Calculated properties

Formula & Symmetry & Case & Functional & Remark & Result & experiment \\
\hline
Ba2ZrPbO6 & P4/mmm & - & DFT (PBE) & doubtful & direction-averaged hole mass m$_h$ (harmonic mean) 1.191 m_e & - \\
Y$_3$NbO$_7$ & #65 & on the lattice of La3NbO7 & LAK & - & calculated E$_g$^dir 3.269 eV & - \\
Ba$_2$SrZr$_3$O$_9$ & #123 & on the lattice of Ba2SrTi3O9 & DFT (PBE) & - & average nearest-neighbor distance 2.154 Å; mean distance between the zirconium site and the 6 closest atoms 1.996 Å & - \\
NiCrO$_4$ & #63 & +1% uniaxial strain along [100], other dimensions held & DFT (PBEsol) & - & maximum site-projected spin moment 1.395 Bohr magnetons; strain energy per atom 0.649 meV/atom; uniaxial stress σ (positive in tension) 2.352 GPa & - \\
LiBi & #123 & - & PW91 & - & mean magnitude of the group velocity on the Fermi surface 13.20 10⁵ m/s & - \\
ordered InTe$_{0.5}$Se$_{0.5}$ & #160 & - & PBE+D3(BJ)+SOC & - & volume per atom 32 Å^3/atom & - \\
GeSi$_5$ & #156 & +2.25% biaxial strain in the (0001) plane & PET-OMat-S (machine-learned potential) & - & volume per atom 22 Å^3/atom & - \\
Zr$_4$WC$_5$ & #166 & - & MACE-MPA-0 (machine-learned potential) & - & ΔH$_f$ -0.7 eV atom⁻¹ & - \\
anti-CdI2-type Ti$_2$O & - & -1.5% biaxial strain in the (0001) plane & DFT (PBE) & - & unit cell dimension a 2.935 Å; lattice parameter c 4.859 Å; theoretical density 5.119 g/cm^3; average nearest-neighbor distance 2.141 Å; minimum first-shell distance around O 2.141 Å; distance from O to its farthest first-shell neighbor 2.141 Å & unstrained Ti2O (hexagonal, P-3m1): a = 2.959, c = 4.845 Å, density 5 g/cm³ (X-ray density) \\
MgAl$_2$O$_4$ & #74 & - & SCAN & doubtful: it includes the strain energy of another functional's geometry & energy difference ΔE with respect to the R3m phase -9.79 meV/atom & - \\
Y$_2$O$_3$ & #164 & on the lattice of La2O3 & PET-OMat-S+D3(BJ) (machine-learned potential) & - & elastic modulus C$_{11}$ 112.7 GPa; elastic modulus C$_{12}$ 38.02 GPa; elastic modulus C$_{13}$ 27.12 GPa; elastic modulus C$_{33}$ 95.87 GPa; elastic modulus C$_{44}$ 26.72 GPa & - \\
LiAgIn$_2$S$_4$ & #82 & - & PET-OMat-S (machine-learned potential) & - & elastic modulus C$_{44}$ 24.36 GPa & - \\